Simulation summary

* (001)-oriented Cu2 Sc2 Zn3 surface [C2/m], terminated by a half layer of Zn, with Zn beneath and, on the other side, terminated by a half layer of Zn, with Sc beneath: DFT (r2SCAN) averaged surface energy E_surf 1.51 J/m^2, isotropic part of the mean tensile surface stress 1.0 N/m
* (110)-oriented Al1 O4 V2 surface [I41/amd], Al-terminated, with V2O4 beneath and, on the other side, V2O4-terminated, with Al beneath: DFT (r2SCAN) averaged surface energy E_surf 1.97 J/m^2, isotropic part of the mean tensile surface stress 1.1 N/m
* hexagonal perovskite Ba3MgIr2O9, neutral magnesium-site vacancy (V_Mg), Mg-rich: DFT (r2SCAN) (remark: Another defect let the crystal relax to a form that is 5 meV per atom lower, so the crystal may be unstable, though in a metal so small a gain may come from the sampling of k-points) formation energy E_f 6.3 eV
* (001)-oriented B1 Cu1 S2 surface [P21], CuS-terminated, with B beneath, from the bulk band edges: hybrid DFT (HSE06) electron affinity χ 4.0 eV
* (100)-oriented Ge1 S4 Sc2 surface [Pnma], S-terminated, with Ge beneath, from the bulk band edges: DFT (r2SCAN) electron affinity χ 4.0 eV
* (111)-oriented Gd1 Mg3 surface [Fm-3m], terminated by a half layer of Mg, with Mg and Gd beneath: DFT (r2SCAN) work function φ 3.8 eV
* Ga6 O14 Sr5 [P21/c], substitutional silicon impurity at the gallium site (Si_Ga), site 4e at 0.39 0.06 0.21: hybrid DFT (HSE06) (+1/0) donor level above the valence band 4.72 eV, (+1/0) donor level below the conduction band 0.04 eV
* LiPbP3O9 [P-1], neutral Pb vacancy, Pb-rich: DFT (r2SCAN) change in total magnetization 0.0 μ_B
* anatase titanium(IV) oxide, neutral titanium-site vacancy (V_Ti), Ti-rich: DFT (r2SCAN) unrelaxed formation energy E_f 17.71 eV, change in total magnetization 2 μ_B
* (101)-oriented Be2 P4 Si1 Sn1 surface [I-4], Be-terminated, with P and Sn beneath, from the bulk band edges: hybrid DFT (HSE06) electron affinity χ 4.0 eV
* (101)-oriented Mn3 Pt1 surface [I4/mmm], Mn-terminated, with Pt beneath: DFT (r2SCAN) work function φ 3.7 eV
* Ca1 F5 In1 [C2/c], substitutional tin impurity at the indium site (Sn_In), in the growth that favours it most: r2SCAN with HSE06 band edges E_form at the VBM (q = +1) -4.59 eV, E_form at the VBM (q = 0) 1.34 eV, E_form at the VBM (q = -1) 6.66 eV
* (100)-oriented C1 Dy1 Fe2 Si1 surface [Cmcm], C1 Dy1 Fe2 Si1-terminated, with C1 Dy1 Fe2 Si1 beneath: DFT (r2SCAN) outward relaxation of surface Dy atoms relative to the slab center -0.15 Å, outward relaxation of surface Fe atoms relative to the slab center -0.11 Å, outward relaxation of surface Si atoms relative to the slab center 0.06 Å, outward relaxation of surface C atoms relative to the slab center -0.02 Å
* Ta1.5Cr0.5AlC [P63/mmc], random mixed crystal: DFT (r2SCAN) mean Ta–C NN distance 2.16 Å, mean Cr–C NN distance 2.09 Å
* (001)-oriented Bi2 Ca2 O2 S3 surface [C2/m], terminated by a half layer of S, with Bi beneath: DFT (r2SCAN) outward relaxation of surface S atoms relative to the slab center -0.23 Å
* (001)-oriented Ge1 Ni1 Zr1 surface [Pnma], Ni-terminated, with Ge beneath: DFT (r2SCAN) mean of the two principal surface stresses (tension positive) 1.5 N/m
* Br6 Mn1 Sn2 [C2/m]: r2SCAN+U+rVV10 formation energy per atom -1.0 eV atom⁻¹
* calcium difluoride [Pnma], substitutional yttrium impurity at the calcium site (Y_Ca): r2SCAN with HSE06 band edges number of singly occupied orbitals in the +1 charge state 0.00, number of singly occupied orbitals in the 0 charge state 1, number of singly occupied orbitals in the -1 charge state 0.00, number of singly occupied orbitals in the -2 charge state 1
* alpha-Al2O3 [R-3c], C on Al's site next to Ca on Al's site: PBE0 complex binding energy (isolated defects minus complex) for C_Al•• + Ca_Al• ⇌ (C_Al–Ca_Al)••• 0.71 eV, complex binding energy (isolated defects minus complex) for C_Al• + Ca_Al× ⇌ (C_Al–Ca_Al)• 1.17 eV, complex binding energy (isolated defects minus complex) for C_Al• + Ca_Al′ ⇌ (C_Al–Ca_Al)× 1.12 eV, complex binding energy (isolated defects minus complex) for C_Al× + Ca_Al′ ⇌ (C_Al–Ca_Al)′ 0.61 eV, complex binding energy (isolated defects minus complex) for C_Al′ + Ca_Al′ ⇌ (C_Al–Ca_Al)′′ 0.25 eV
* N12 P6 S1 Zn4 [I-43m], substitutional fluorine impurity at the sulfur site (F_S), in equilibrium with the phases into which the crystal would decompose: r2SCAN with HSE06 band edges (remark: further charges may be stable) defect formation enthalpy with the Fermi energy at midgap 1.99 eV
* V5SiC2 [I4/mcm], dilute Cu solute: DFT (r2SCAN) (remark: it replaces Si) solution energy at the solubility limit 0.86 eV, volume change ΔV 0.3 Å³ per solute atom
* PrErH2Cl4 [P-6m2], O on Cl's site, site 2i at 2/3 1/3 0.14: r2SCAN+rVV10 with HSE06 band edges (remark: 4f levels left out) (+1/0) donor level above the valence band 2.78 eV, (+1/0) donor level below the conduction band 2.22 eV, (0/−1) acceptor level above the valence band 2.85 eV, (0/−1) acceptor level below the conduction band 2.15 eV
* InAl2As3 [Cc], In vacancy: r2SCAN+rVV10 with HSE06 band edges (remark: further charges may be stable) (+1/−2) transition level above the valence band 0.82 eV, (+1/−2) transition level below the conduction band 1.21 eV, (−2/−3) triple acceptor level above the valence band 1.27 eV, (−2/−3) triple acceptor level below the conduction band 0.77 eV
* Zn0.875Mg0.125GeP2 [I-42d], random mixed crystal: DFT (r2SCAN) mixing enthalpy 4.9 meV/atom, mixing enthalpy interaction parameter 0.178 eV per shared site, D_calc 4.01 g cm⁻³, relative excess volume V^E/V_Vegard 0.0 %